DFT results

crystal  symmetry  system  method  remark  result  measured
Ca2Al2O5  Ima2  N on O's site  the study of a defect (r2SCAN+rVV10, along one configuration coordinate)  -  defect electron-phonon coupling strength (Huang-Rhys S) 17.3; width of the acceptor-related luminescence band at room temperature 0.73 eV  -
trigonal C8 Rh1 Sc15  P3m1, trigonal  -  r2SCAN meta-GGA  -  mass density 3.44 g/cc; formation energy ΔE_cp relative to the most competing phases 132 meV/atom; cohesive energy E_c 5.79 eV atom⁻¹; DOS at E_F 0.33 per eV per atom  -
YMoB4  Pbam  (211) surface  the study of adsorption in HSE06 (starting from r2SCAN's structures)  -  DFT-HSE06 adsorption energy of atomic oxygen -2.36 eV; DFT-HSE06 adsorption energy of atomic sulfur -2.76 eV; E_ads(O) − E_ads(S) (HSE06) 0.40 eV  -
triclinic Cd7 Ge1 S8 Se8 Zn8  P1, triclinic  -  r2SCAN meta-GGA  -  mass density 4.92 g/cc; formation energy ΔE_cp relative to the most competing phases 103 meV/atom; cohesive energy E_c 2.82 eV atom⁻¹  -
Mg2Ni4C  I41/amd  -  r2SCAN meta-GGA  -  bulk modulus B 143 GPa  -
tetragonal Ga2 Ge1 Mg1 N4  I-42m, tetragonal  -  DFT-LDA  -  E_form -0.79 eV atom⁻¹  -
monoclinic Ag1 Cu8 Hg4 Se8 Si3 Te8  C2, monoclinic  -  r2SCAN+rVV10  -  mass density 6.55 g/cc; formation energy ΔE_cp relative to the most competing phases 68 meV/atom; cohesive energy E_c 3.16 eV atom⁻¹; DOS at E_F 0.36 per eV per atom  -
NaCo2Al9  P6/mmm  (11-20) surface, no spin  r2SCAN meta-GGA  -  surface formation energy 1.42 J m-2  -
hexagonal As1 Au1 Ba1 (10-11)  P6_3/mmc, hexagonal  -  r2SCAN meta-GGA  -  surface formation energy 0.68 J m-2  -
trigonal O9 Sc4 V2  P-3c1, trigonal  -  r2SCAN+U  -  E_form -3.42 eV atom⁻¹  -
rhombohedral Nb1 Ta6 (32-51)  R-3, rhombohedral  -  r2SCAN+rVV10  -  surface formation energy 3.06 J m-2  -
ZnIn2SnP4  I-42m  Se on P's site  a hydrogen-like model (on r2SCAN's band mass)  a hydrogen-like estimate  depth of the defect donor level from the conduction band edge (HSE06 hybrid functional) 0.01 eV; deepest defect level from the nearest band edge (HSE06) 0.01 eV  -
cubic Sc1 W2 (311)  Fd-3m, cubic  -  r2SCAN meta-GGA  -  surface formation energy 2.50 J m-2  -
orthorhombic Pt1 Sc4 Te1  Pnma, orthorhombic  neutral missing platinum atom, Pt-rich chemical potentials  r2SCAN meta-GGA  -  ΔE_f 4.09 eV  -
tetragonal Ag1 Ba1 F1 Te1 (111)  P4/nmm, tetragonal  -  r2SCAN+rVV10  -  surface formation energy 0.68 J m-2  -
Sr3MgIrO6  R-3c  -  r2SCAN meta-GGA  -  G 62 GPa; Young's modulus 158 GPa  -
rhombohedral Ga6 Li3 Zn1  R-3m, rhombohedral  -  r2SCAN+rVV10  -  average volume per atom 17.1 Å³/atom  -
orthorhombic In1 La3 Te2 (105)  Immm, orthorhombic  -  r2SCAN meta-GGA  -  WF 3.20 eV  -
V2C  Pbcn  -  r2SCAN meta-GGA  -  G 125 GPa; Young's modulus 324 GPa  -
monoclinic In1 N1 Ti4  C2/m, monoclinic  -  r2SCAN meta-GGA  -  bulk modulus B 135 GPa  -
h-BN  P63/mmc  -  r2SCAN+rVV10  -  mass density 2.34 g/cc; formation energy ΔE_cp relative to the most competing phases -1248 meV/atom; cohesive energy E_c 6.94 eV atom⁻¹  density 2.27 g/cm³ (h-BN), cohesive energy 6.6 eV per atom (hexagonal)
rhombohedral Sn3 Sr1  R-3m, rhombohedral  -  r2SCAN meta-GGA  -  G 14 GPa; Young's modulus 36 GPa  -
monoclinic Cu2 Se3 Sn1 Te1 Zn1  Cm, monoclinic  -  r2SCAN meta-GGA  -  average volume per atom 24.4 Å³/atom  -
monoclinic Ge4 Sc2 Zr3 (100)  P2_1/c, monoclinic  -  r2SCAN meta-GGA  -  WF 4.76 eV  -
trigonal N1 Zr6 (01-11)  P-3m1, trigonal  -  r2SCAN meta-GGA  -  WF 3.69 eV  -
orthorhombic O7 S1 Te2  Pmn2_1, orthorhombic  -  HSE06 hybrid DFT  -  theoretical electronic band gap 4.96 eV  -
tetragonal Cu2 Ge2 Mg1 (103)  I4/mmm, tetragonal  -  r2SCAN meta-GGA  -  WF 4.65 eV  -
tetragonal Al1 In1 P2  P-4m2, tetragonal  substitutional manganese on the indium site  r2SCAN, against HSE06's band edges  -  E_C − E_D 2.08 eV; acceptor level above the VBM 0.69 eV; distance of the deepest charge transition level from the closer band edge 0.69 eV  -
rhombohedral Bi2 Pb4 Se7  R-3m, rhombohedral  neutral missing selenium atom, Se-rich chemical potentials  r2SCAN+rVV10  -  ΔE_f 2.10 eV  -
orthorhombic Ru1 Si2  Cmce, orthorhombic  -  r2SCAN+rVV10  -  bulk modulus B 205 GPa  -
Ni3O4  Cmmm  -  r2SCAN+U+rVV10  -  G 90 GPa; Young's modulus 230 GPa  -
monoclinic Al3 Ca12 Fe4 Ga1 O48 Si4 Zr8  C2, monoclinic  -  r2SCAN+U  -  maximum magnetic moment on an individual atom 3.78 Bohr magnetons; saturation magnetization 0.00 T; FM stabilisation energy against the most favourable competing order -9 meV per magnetic atom  -